First-principles data

| Crystal | System | Functional | Remark | Result |
|---|---|---|---|---|
| H interstitial at Si$_{3}$N$_{4}$/polar GaN interfaces | 5.0 Å into the amorphous Si3N4 from interface 1, the Ga face, (0001), of GaN against Si3N4, bonded to 1 N at charge +1, bonded to 1 Si at charge -1 | HSE06 | one site in one model; one charge is only metastable; its depth differs with its charge; this method missed its lab check | (+1/0) charge transition level above the VBM of GaN 4.68 eV; depth of the (+1/0) level below the GaN conduction band minimum -1.47 eV; E(+1/0) − E$_{V}$, with E$_{V}$ of amorphous Si$_{3}$N$_{4}$ 4.30 eV; energy from the +1/0 transition level up to the amorphous Si$_{3}$N$_{4}$ CBM 0.15 eV |
| near-interface V_Ga at Al$_{2}$SiO$_{5}$/GaN(0001) | 6.1 Å into the GaN from interface 1, the Ga face, (0001), of GaN against Al2SiO5, at a site bonded to 4 N | r²SCAN | one site in one model; the same calculation in HSE06 missed its lab check | (0/-1) charge transition level above the VBM of GaN 0.98 eV; (-1/-2) charge transition level above the VBM of GaN 1.37 eV; (-2/-3) charge transition level above the VBM of GaN 1.78 eV |
| V_O–H complex near the SiO$_{2}$/polar GaN interface | 5.8 Å into the amorphous SiO2 from interface 1, the Ga face, (0001), of GaN against SiO2 | r²SCAN | one site in one model; a metastable level in HSE06; the same calculation in HSE06 missed its lab check | (0/-1) charge transition level above the VBM of GaN 2.18 eV |
| near-interface V_Ga-2H complex at Al$_{2}$O$_{3}$ on GaN(0001) | 0.8 Å into the GaN from interface 1, the Ga face, (0001), of GaN against Al2O3 | r²SCAN | one site in one model; one charge is only metastable; includes a wider rearrangement of the stack; the same calculation in HSE06 missed its lab check | (+5/+4) charge transition level above the VBM of GaN -0.06 eV |